Q: What does r2SCAN+rVV10 give for cubic In2O3(100)/trigonal GeO2(10-11)?
A: The minimum interfacial distance is 1.70 Å.

Task: estimate the r2SCAN+rVV10 result for P63/mmc Ti(0001) on F-43m InP(110) (remark: this method failed a lab check: work of separation).
Answer: ideal work of separation (W_sep) 2.79 J/m^2

Q: What does r2SCAN+rVV10 give for tetragonal HgCdTe2(001) [zincblende (100)]/tetragonal CaHI(001)?
A: The ideal work of separation (W_sep) is 0.19 J/m^2, the minimum interfacial distance is 3.75 Å and the dipole potential step across the interface is 0.09 eV.

Q: What does r2SCAN+rVV10 with HSE06 band edges give for orthorhombic Cu2GeTe3(010) deposited on tetragonal ZnP2(001) (remark: this method failed a lab check: a barrier's change between two metals on one substrate)?
A: The Schottky barrier to the conduction band is 1.38 eV and the Schottky barrier to the valence band is 0.74 eV.

Task: estimate the r2SCAN+rVV10 result for Im-3m W(100) on Fm-3m MgO(100) (remark: this method failed a lab check: work of separation).
Answer: ideal work of separation (W_sep) 0.96 J/m^2

Q: What does r2SCAN+rVV10 give for tetragonal Hf3Te2(001)/hexagonal TaSi2(10-10)?
A: The ideal work of separation (W_sep) is 1.09 J/m^2, the minimum interfacial distance is 2.75 Å and the work function of Hf3Te2 minus that of TaSi2 is 0.26 eV.

Task: estimate the r2SCAN+rVV10 with HSE06 band edges result for In(101) on top of CeO2(111).
Answer: Schottky barrier to the conduction band 0.81 eV

Q: What does HSE06 hybrid DFT give for the tetragonal AlGaAs2(112) [zincblende (110)]/cubic Ge(110) interface, fit 2 (remark: not checked against measurements)?
A: The valence band offset Ev(AlGaAs2) − Ev(Ge) is -0.87 eV and the conduction band offset Ec(AlGaAs2) − Ec(Ge) is 0.19 eV.

Q: What does r2SCAN+rVV10 give for hexagonal ZrB2(11-20)/trigonal Cs2PtC2(10-10) (remark: this method failed a lab check: work of separation)?
A: The ideal work of separation (W_sep) is 0.91 J/m^2.

Q: What does r2SCAN with HSE06 band edges give for ZrCu5 on 6H-SiC(000-1) (remark: this method failed its lab check)?
A: The Schottky barrier to the conduction band is 1.67 eV and the Schottky barrier to the valence band is 1.24 eV.

Q: What does r2SCAN+rVV10 give for tetragonal LaOF(101)/bcc W(110) (remark: an idealized interface; this method failed its lab check)?
A: The relaxed-ion interfacial 1/C is -0.9 m²/F and the interface contribution to EOT (relaxed ions) is -0.3 Å.

Q: What does r2SCAN+rVV10 give for rhombohedral YOF(0001)/fcc Pt(100) (remark: this method missed its lab check)?
A: The film's static dielectric constant along the surface normal is 11.3.

Task: estimate the r2SCAN+rVV10 result for Pm-3m MgAu(111) on I41/a SrWO4(001).
Answer: minimum interfacial distance 1.96 Å and dipole potential step across the interface 0.22 eV

Task: estimate the r2SCAN+rVV10 result for the tetragonal ZnSnP2(110)/tetragonal ZnSiAs2(110) interface (remark: not checked against measurements).
Answer: valence band offset Ev(ZnSnP2) − Ev(ZnSiAs2) -0.15 eV and conduction band offset Ec(ZnSnP2) − Ec(ZnSiAs2) -0.19 eV

Q: What does r2SCAN+rVV10 give for orthorhombic Cu3Sn(001)/orthorhombic SrBi2Ta2O9(110)?
A: The minimum interfacial distance is 1.93 Å and the dipole potential step across the interface is 0.35 eV.

Task: estimate the r2SCAN+rVV10 with HSE06 band edges result for the cubic CdSe(110)/rhombohedral BaSnF6(01-12) interface.
Answer: valence band offset Ev(CdSe) − Ev(BaSnF6) 5.01 eV and conduction band offset Ec(CdSe) − Ec(BaSnF6) -1.35 eV